Q: What does DFT (PBEsol) give for substitutional S on the Ir site at the Σ3 (111)[1-10] symmetric tilt grain boundary of CsCl-type IrAl (one solute atom per 0.62 nm²) (remark: not checked against measurements; the solute relaxes over 1 Å off that site)?
A: The min E_seg vs. substitutional solute in bulk IrAl (E_seg < 0: segregation favored) is -2.01 eV.